Computed values

compound	space group	system	method	surface energy per unit area [J m-2]
CuIn$_{3}$Ir$_{2}$Mg$_{3}$	P$\bar{6}$2m, #189	(10$\bar{1}$0)-oriented surface, film thickness 19.8 Å	r2SCAN	1.33